Relaxed structures from a DFT study of NH2 adsorbed on Ru(0001) precovered with 1.9 Me-amd per nm²

They can include metastable forms and reference structures, such as a clean host or a free molecule. Learned potentials proposed many of the starting structures, and made any amorphous part.

A slab (C12H29N7Ru100), relaxed in rev-vdW-DF2 with the first 50 atoms held:
148
Lattice="13.5531 0 0 -6.7765 11.7373 0 0 0 25" pbc="T T F"
Ru 0 1.565 6
Ru 2.711 1.565 6
Ru 5.421 1.565 6
Ru 8.132 1.565 6
Ru 10.842 1.565 6
Ru -1.355 3.912 6
Ru 1.355 3.912 6
Ru 4.066 3.912 6
Ru 6.777 3.912 6
Ru 9.487 3.912 6
Ru -2.711 6.26 6
Ru 0 6.26 6
Ru 2.711 6.26 6
Ru 5.421 6.26 6
Ru 8.132 6.26 6
Ru -4.066 8.607 6
Ru -1.355 8.607 6
Ru 1.355 8.607 6
Ru 4.066 8.607 6
Ru 6.776 8.607 6
Ru -5.421 10.955 6
Ru -2.711 10.955 6
Ru 0 10.955 6
Ru 2.711 10.955 6
Ru 5.421 10.955 6
Ru 1.355 0.782 8.138
Ru 4.066 0.782 8.138
Ru 6.777 0.782 8.138
Ru 9.487 0.782 8.138
Ru 12.198 0.782 8.138
Ru 0 3.13 8.138
Ru 2.711 3.13 8.138
Ru 5.421 3.13 8.138
Ru 8.132 3.13 8.138
Ru 10.843 3.13 8.138
Ru -1.355 5.477 8.138
Ru 1.355 5.477 8.138
Ru 4.066 5.477 8.138
Ru 6.777 5.477 8.138
Ru 9.487 5.477 8.138
Ru -2.711 7.825 8.138
Ru 0 7.825 8.138
Ru 2.711 7.825 8.138
Ru 5.421 7.825 8.138
Ru 8.132 7.825 8.138
Ru -4.066 10.172 8.138
Ru -1.355 10.172 8.138
Ru 1.355 10.172 8.138
Ru 4.066 10.172 8.138
Ru 6.777 10.172 8.138
Ru -0.008 1.573 10.274
Ru 2.712 1.566 10.264
Ru 5.423 1.57 10.271
Ru 8.127 1.573 10.284
Ru 10.838 1.566 10.258
Ru -1.35 3.91 10.28
Ru 1.347 3.911 10.286
Ru 4.064 3.913 10.273
Ru 6.779 3.905 10.288
Ru 9.483 3.912 10.278
Ru -2.721 6.26 10.272
Ru -0.007 6.255 10.271
Ru 2.71 6.26 10.271
Ru 5.42 6.261 10.273
Ru 8.129 6.263 10.261
Ru -4.066 8.6 10.274
Ru -1.365 8.61 10.27
Ru 1.35 8.613 10.259
Ru 4.072 8.614 10.283
Ru 6.771 8.608 10.274
Ru -5.429 10.961 10.279
Ru -2.698 10.958 10.274
Ru -0.005 10.96 10.27
Ru 2.713 10.954 10.275
Ru 5.409 10.955 10.279
Ru 6.76 0.718 12.329
Ru 1.363 0.763 12.325
Ru 4.053 0.775 12.331
Ru 9.473 0.776 12.325
Ru 12.194 0.784 12.323
Ru 2.734 3.101 12.312
Ru 10.841 3.142 12.325
Ru -1.396 5.495 12.324
Ru 4.067 5.476 12.303
Ru 6.784 5.508 12.316
Ru 9.505 5.517 12.327
Ru 0.038 7.814 12.305
Ru 2.678 7.816 12.31
Ru 8.141 7.827 12.331
Ru -4.115 10.211 12.307
Ru 1.333 10.174 12.323
Ru 6.813 10.199 12.325
Ru 0.004 3.138 12.407
Ru 5.431 3.127 12.41
Ru 8.127 3.138 12.403
Ru 1.352 5.471 12.41
Ru -2.718 7.85 12.414
Ru 5.423 7.833 12.404
Ru -1.369 10.143 12.419
Ru 4.055 10.161 12.409
N -2.071 9.011 14.06
N 5.62 3.146 14.49
N 7.949 3.2 14.482
N 0.149 3.266 14.485
N 1.317 5.282 14.493
N 5.313 7.974 14.483
N 4.102 9.964 14.485
H 10.066 0.152 14.635
H 12.405 1.627 14.631
H 3.561 2.775 14.622
H 10.027 2.97 14.619
H 6.682 6.391 14.617
H 2.071 7.232 14.638
H -1.356 8.59 14.662
H -2.79 9.432 14.657
C 6.785 3.233 15.145
C 0.799 4.233 15.146
C 4.648 8.932 15.142
C -0.445 2.186 15.272
C 4.394 3.073 15.282
C 9.18 3.25 15.269
C 1.915 6.353 15.287
C 5.982 6.94 15.271
C 3.449 11.005 15.277
H 0.313 1.462 15.626
H 2.454 10.69 15.643
H 4.127 4.049 15.73
H 9.39 4.266 15.652
H 2.903 6.069 15.697
H 5.269 6.201 15.684
H 4.456 2.313 16.081
H 9.167 2.536 16.112
H -1.02 2.565 16.136
H 1.261 6.676 16.117
H 6.582 7.364 16.095
H 4.068 11.33 16.133
C 0.952 4.125 16.648
C 4.496 8.849 16.646
C 6.798 3.381 16.651
H 1.094 3.08 16.951
H 5.857 3.793 17.027
H 7.61 4.046 16.971
H 1.812 4.698 17.009
H 4.578 7.817 17.002
H 3.521 9.238 16.962
H 6.957 2.406 17.143
H 0.055 4.501 17.169
H 5.272 9.442 17.158

A slab (C12H29N7Ru100), relaxed in rev-vdW-DF2 with the first 50 atoms held:
148
Lattice="13.5531 0 0 -6.7765 11.7373 0 0 0 25" pbc="T T F"
Ru 0 1.565 6
Ru 2.711 1.565 6
Ru 5.421 1.565 6
Ru 8.132 1.565 6
Ru 10.842 1.565 6
Ru -1.355 3.912 6
Ru 1.355 3.912 6
Ru 4.066 3.912 6
Ru 6.777 3.912 6
Ru 9.487 3.912 6
Ru -2.711 6.26 6
Ru 0 6.26 6
Ru 2.711 6.26 6
Ru 5.421 6.26 6
Ru 8.132 6.26 6
Ru -4.066 8.607 6
Ru -1.355 8.607 6
Ru 1.355 8.607 6
Ru 4.066 8.607 6
Ru 6.776 8.607 6
Ru -5.421 10.955 6
Ru -2.711 10.955 6
Ru 0 10.955 6
Ru 2.711 10.955 6
Ru 5.421 10.955 6
Ru 1.355 0.782 8.138
Ru 4.066 0.782 8.138
Ru 6.777 0.782 8.138
Ru 9.487 0.782 8.138
Ru 12.198 0.782 8.138
Ru 0 3.13 8.138
Ru 2.711 3.13 8.138
Ru 5.421 3.13 8.138
Ru 8.132 3.13 8.138
Ru 10.843 3.13 8.138
Ru -1.355 5.477 8.138
Ru 1.355 5.477 8.138
Ru 4.066 5.477 8.138
Ru 6.777 5.477 8.138
Ru 9.487 5.477 8.138
Ru -2.711 7.825 8.138
Ru 0 7.825 8.138
Ru 2.711 7.825 8.138
Ru 5.421 7.825 8.138
Ru 8.132 7.825 8.138
Ru -4.066 10.172 8.138
Ru -1.355 10.172 8.138
Ru 1.355 10.172 8.138
Ru 4.066 10.172 8.138
Ru 6.777 10.172 8.138
Ru -0.001 1.564 10.281
Ru 2.708 1.553 10.292
Ru 5.419 1.562 10.281
Ru 8.127 1.569 10.271
Ru 10.841 1.566 10.267
Ru -1.354 3.917 10.267
Ru 1.356 3.916 10.269
Ru 4.062 3.917 10.27
Ru 6.772 3.916 10.27
Ru 9.482 3.918 10.259
Ru 2.714 6.246 10.285
Ru -2.72 6.259 10.27
Ru -0.003 6.259 10.27
Ru 5.417 6.261 10.275
Ru 8.134 6.26 10.276
Ru -4.066 8.592 10.277
Ru -1.36 8.608 10.276
Ru 1.34 8.619 10.265
Ru 4.079 8.614 10.264
Ru 6.774 8.608 10.281
Ru -5.433 10.962 10.279
Ru -2.699 10.96 10.278
Ru 0.004 10.961 10.277
Ru 2.71 10.956 10.268
Ru 5.414 10.955 10.269
Ru 6.765 0.795 12.324
Ru 12.197 0.798 12.321
Ru -0.035 3.14 12.313
Ru 2.71 3.128 12.308
Ru 5.444 3.128 12.314
Ru 8.113 3.16 12.323
Ru 10.856 3.158 12.316
Ru -1.365 5.471 12.324
Ru 6.796 5.479 12.332
Ru 9.49 5.483 12.34
Ru 0.019 7.808 12.301
Ru 2.708 7.818 12.283
Ru 5.464 7.844 12.327
Ru 8.116 7.823 12.344
Ru 6.76 10.148 12.335
Ru -4.123 10.154 12.294
Ru 1.353 0.788 12.408
Ru 4.055 0.793 12.407
Ru 9.474 0.81 12.383
Ru 1.367 5.468 12.422
Ru 4.066 5.469 12.411
Ru -2.705 7.854 12.411
Ru -1.371 10.122 12.379
Ru 1.401 10.178 12.384
Ru 4.029 10.166 12.388
N -2.106 9.057 14.057
N 2.739 10.101 14.216
H 2.378 7.997 14.308
N 9.491 0.672 14.464
N 1.539 0.901 14.485
N 3.868 0.87 14.485
N 1.576 5.421 14.51
N 3.906 5.462 14.495
H 5.98 5.163 14.626
H -2.837 9.487 14.636
H 5.904 0.42 14.677
H 13.049 0.488 14.673
H -0.485 5.07 14.67
H -1.415 8.628 14.681
H 9.015 2.683 14.759
C 2.744 8.832 14.955
C 2.872 11.225 15.009
C 2.705 1.02 15.133
C 2.745 5.486 15.162
C 0.31 0.929 15.275
C 5.101 0.894 15.269
C 9.515 1.866 15.302
C 0.355 5.378 15.313
C 5.142 5.467 15.276
H 3.745 8.554 15.325
H 5.43 1.925 15.503
H 0.003 1.96 15.535
H 10.551 2.2 15.499
H 0.097 6.37 15.735
H 5.387 6.473 15.667
H 2.018 8.844 15.79
H 0.42 4.648 16.139
H 5.112 4.749 16.115
H 0.394 0.327 16.198
H 5.009 0.32 16.209
H 8.986 1.714 16.257
C 3.232 11.064 16.464
C 2.71 1.358 16.61
H 3.968 10.258 16.588
C 2.752 5.609 16.672
H 10.443 0.246 16.87
H 1.823 1.943 16.879
H 3.597 1.948 16.87
H 1.867 6.146 17.031
H 3.638 6.149 17.023
H 2.352 10.803 17.075
H 2.716 0.452 17.239
H 2.755 4.617 17.156

A slab (C12H29N7Ru100), relaxed in rev-vdW-DF2 with the first 50 atoms held:
148
Lattice="13.5531 0 0 -6.7765 11.7373 0 0 0 25" pbc="T T F"
Ru 0 1.565 6
Ru 2.711 1.565 6
Ru 5.421 1.565 6
Ru 8.132 1.565 6
Ru 10.842 1.565 6
Ru -1.355 3.912 6
Ru 1.355 3.912 6
Ru 4.066 3.912 6
Ru 6.777 3.912 6
Ru 9.487 3.912 6
Ru -2.711 6.26 6
Ru 0 6.26 6
Ru 2.711 6.26 6
Ru 5.421 6.26 6
Ru 8.132 6.26 6
Ru -4.066 8.607 6
Ru -1.355 8.607 6
Ru 1.355 8.607 6
Ru 4.066 8.607 6
Ru 6.776 8.607 6
Ru -5.421 10.955 6
Ru -2.711 10.955 6
Ru 0 10.955 6
Ru 2.711 10.955 6
Ru 5.421 10.955 6
Ru 1.355 0.782 8.138
Ru 4.066 0.782 8.138
Ru 6.777 0.782 8.138
Ru 9.487 0.782 8.138
Ru 12.198 0.782 8.138
Ru 0 3.13 8.138
Ru 2.711 3.13 8.138
Ru 5.421 3.13 8.138
Ru 8.132 3.13 8.138
Ru 10.843 3.13 8.138
Ru -1.355 5.477 8.138
Ru 1.355 5.477 8.138
Ru 4.066 5.477 8.138
Ru 6.777 5.477 8.138
Ru 9.487 5.477 8.138
Ru -2.711 7.825 8.138
Ru 0 7.825 8.138
Ru 2.711 7.825 8.138
Ru 5.421 7.825 8.138
Ru 8.132 7.825 8.138
Ru -4.066 10.172 8.138
Ru -1.355 10.172 8.138
Ru 1.355 10.172 8.138
Ru 4.066 10.172 8.138
Ru 6.777 10.172 8.138
Ru 0.001 1.568 10.269
Ru 2.711 1.561 10.281
Ru 5.417 1.559 10.276
Ru 8.13 1.569 10.272
Ru 10.838 1.571 10.275
Ru -1.36 3.913 10.27
Ru 1.355 3.915 10.271
Ru 4.063 3.921 10.283
Ru 6.777 3.914 10.264
Ru 9.49 3.915 10.282
Ru -2.713 6.253 10.278
Ru 0.009 6.262 10.279
Ru 2.713 6.253 10.28
Ru 5.417 6.258 10.283
Ru 8.132 6.255 10.28
Ru -4.066 8.615 10.261
Ru -1.347 8.613 10.274
Ru 1.356 8.596 10.268
Ru 4.062 8.607 10.266
Ru 6.772 8.612 10.28
Ru -5.429 10.957 10.282
Ru -2.715 10.962 10.261
Ru -0.012 10.957 10.269
Ru 2.715 10.964 10.277
Ru 5.433 10.953 10.28
Ru 4.101 0.771 12.323
Ru 6.772 0.797 12.346
Ru 9.475 0.769 12.326
Ru 12.165 0.793 12.316
Ru 0.002 3.134 12.307
Ru 2.723 3.094 12.32
Ru 5.434 3.099 12.329
Ru 8.088 3.102 12.324
Ru -1.34 5.492 12.319
Ru 6.771 5.476 12.321
Ru -2.757 7.822 12.304
Ru 5.412 7.831 12.323
Ru 8.135 7.818 12.321
Ru 2.73 7.871 12.325
Ru -4.034 10.144 12.318
Ru 1.412 10.205 12.306
Ru 4.047 10.177 12.327
Ru 1.353 0.777 12.398
Ru 10.841 3.138 12.401
Ru 1.363 5.482 12.396
Ru 4.056 5.48 12.416
Ru 9.491 5.466 12.422
Ru -0.024 7.878 12.38
Ru -1.337 10.141 12.416
Ru 6.792 10.178 12.415
N -0.624 9.019 14.066
N 1.316 0.631 14.474
N 10.754 3.25 14.477
N 9.575 5.257 14.505
N 3.838 5.45 14.494
N 1.51 5.504 14.473
N 6.896 10.371 14.495
H 12.114 1.656 14.593
H 2.058 2.589 14.601
H -0.567 5.223 14.578
H 5.89 5.065 14.651
H 8.814 7.2 14.673
H -1.357 8.636 14.672
H 5.526 8.796 14.659
H 0.095 9.45 14.655
C 10.107 4.209 15.149
C 2.669 5.535 15.143
C -5.99 11.336 15.142
C 1.959 1.694 15.243
C 11.384 2.176 15.242
C 0.27 5.505 15.244
C 5.056 5.377 15.3
C 8.991 6.323 15.318
C 6.226 9.353 15.303
H 2.977 1.416 15.574
H 10.652 1.42 15.582
H 5.325 6.358 15.737
H 0.035 6.503 15.659
H 6.938 8.621 15.729
H 8.018 6.032 15.756
H 1.358 1.998 16.121
H 11.949 2.557 16.113
H 4.978 4.63 16.11
H 0.287 4.764 16.065
H 9.667 6.646 16.131
H 5.631 9.796 16.122
C -5.823 11.258 16.645
C 9.968 4.098 16.653
C 2.658 5.673 16.651
H 9.904 3.049 16.963
H 9.067 4.608 17.008
H 1.775 6.224 16.992
H 3.545 6.21 17.005
H -5.84 10.22 16.992
H -4.87 11.701 16.955
H 2.649 4.685 17.143
H 0.147 0.062 17.169
H 10.832 4.548 17.171

A slab (C12H29N7Ru100), relaxed in rev-vdW-DF2 with the first 50 atoms held:
148
Lattice="13.5531 0 0 -6.7765 11.7373 0 0 0 25" pbc="T T F"
Ru 0 1.565 6
Ru 2.711 1.565 6
Ru 5.421 1.565 6
Ru 8.132 1.565 6
Ru 10.842 1.565 6
Ru -1.355 3.912 6
Ru 1.355 3.912 6
Ru 4.066 3.912 6
Ru 6.777 3.912 6
Ru 9.487 3.912 6
Ru -2.711 6.26 6
Ru 0 6.26 6
Ru 2.711 6.26 6
Ru 5.421 6.26 6
Ru 8.132 6.26 6
Ru -4.066 8.607 6
Ru -1.355 8.607 6
Ru 1.355 8.607 6
Ru 4.066 8.607 6
Ru 6.776 8.607 6
Ru -5.421 10.955 6
Ru -2.711 10.955 6
Ru 0 10.955 6
Ru 2.711 10.955 6
Ru 5.421 10.955 6
Ru 1.355 0.782 8.138
Ru 4.066 0.782 8.138
Ru 6.777 0.782 8.138
Ru 9.487 0.782 8.138
Ru 12.198 0.782 8.138
Ru 0 3.13 8.138
Ru 2.711 3.13 8.138
Ru 5.421 3.13 8.138
Ru 8.132 3.13 8.138
Ru 10.843 3.13 8.138
Ru -1.355 5.477 8.138
Ru 1.355 5.477 8.138
Ru 4.066 5.477 8.138
Ru 6.777 5.477 8.138
Ru 9.487 5.477 8.138
Ru -2.711 7.825 8.138
Ru 0 7.825 8.138
Ru 2.711 7.825 8.138
Ru 5.421 7.825 8.138
Ru 8.132 7.825 8.138
Ru -4.066 10.172 8.138
Ru -1.355 10.172 8.138
Ru 1.355 10.172 8.138
Ru 4.066 10.172 8.138
Ru 6.777 10.172 8.138
Ru 0.004 1.57 10.291
Ru 2.713 1.56 10.273
Ru 5.417 1.565 10.268
Ru 8.129 1.556 10.275
Ru 10.837 1.566 10.273
Ru -1.35 3.901 10.292
Ru 1.351 3.908 10.281
Ru 4.064 3.911 10.27
Ru 6.778 3.906 10.265
Ru 9.494 3.907 10.279
Ru -2.707 6.262 10.264
Ru 0.002 6.251 10.258
Ru 2.708 6.266 10.277
Ru 5.42 6.265 10.255
Ru 8.137 6.265 10.269
Ru -4.063 8.617 10.268
Ru -1.366 8.601 10.278
Ru 1.366 8.608 10.272
Ru 4.069 8.608 10.282
Ru 6.773 8.603 10.269
Ru -5.417 10.952 10.282
Ru -2.722 10.963 10.267
Ru 0.009 10.959 10.277
Ru 2.719 10.954 10.276
Ru 5.42 10.952 10.279
Ru 1.367 0.748 12.332
Ru 12.216 0.749 12.321
Ru 9.462 0.777 12.328
Ru 2.707 3.138 12.323
Ru 8.138 3.131 12.321
Ru 1.377 5.472 12.322
Ru 4.061 5.481 12.307
Ru 6.797 5.499 12.317
Ru 9.421 5.471 12.306
Ru 0.044 7.849 12.297
Ru 5.476 7.793 12.324
Ru 8.131 7.82 12.336
Ru -1.344 10.13 12.306
Ru -4.09 10.16 12.337
Ru 1.332 10.195 12.32
Ru 6.811 10.168 12.327
Ru 4.101 0.784 12.394
Ru 6.742 0.766 12.388
Ru -0.007 3.13 12.416
Ru 10.843 3.117 12.413
Ru 5.412 3.156 12.384
Ru -1.365 5.539 12.361
Ru -2.691 7.785 12.408
Ru 2.722 7.835 12.409
Ru 4.068 10.164 12.396
N -1.985 6.651 14.061
N 5.419 0.709 14.223
H -1.704 10.333 14.327
N 5.422 3.02 14.463
N -0.205 3.109 14.496
N 11.018 3.14 14.497
N 2.845 8.005 14.492
N 3.983 10.036 14.472
H 1.855 2.738 14.635
H 8.953 2.817 14.646
H 5.281 11.679 14.606
H 5.05 5.06 14.71
H 2.114 6.053 14.654
H -2.708 6.237 14.658
H -1.271 7.076 14.662
C 5.537 1.834 15.016
C -1.375 11.183 14.975
C 3.336 9.071 15.137
C -1.369 3.185 15.154
C 4.564 11.131 15.245
C 1.018 3.028 15.293
C 9.789 3.147 15.287
C 5.438 4.215 15.301
C 2.242 6.944 15.292
H -0.387 10.917 15.384
H 10.575 0.12 15.578
H 6.466 4.485 15.607
H 9.532 4.157 15.662
H 1.24 7.222 15.674
H 1.283 3.998 15.755
H -2.134 11.198 15.777
H 0.95 2.26 16.085
H 9.835 2.45 16.144
H 2.88 6.649 16.145
H 5.132 10.769 16.12
H 4.803 4.101 16.196
C 5.823 1.677 16.488
C 3.148 9.198 16.634
H 6.56 0.879 16.652
C -1.367 3.332 16.661
H 6.221 2.601 16.917
H 3.053 10.25 16.928
H 4.914 1.402 17.048
H -0.464 3.847 17.007
H -2.234 3.905 17.005
H 2.246 8.674 16.968
H 12.155 2.348 17.16
H 4.006 8.775 17.183
